ordered Mg1.5Hg1.5Ag6Ga in R32, #155; DFT (PBEsol); ΔHf -0.10 eV atom⁻¹
MgCo3SiB in P-62m, #189; DFT (r2SCAN); ΔHf -0.30 eV atom⁻¹
Tl2SnO3 in Pnma, #62; r2SCAN+rVV10; ΔHf -1.24 eV atom⁻¹
Hg3BClF3 in Cm, #8; r2SCAN+rVV10; ΔHf -1.63 eV atom⁻¹